tetragonal Ba$_{24}$RuV$_{7}$O$_{40}$ (I-4m2) | r2SCAN+U | formation energy from the elements -2.86 eV per atom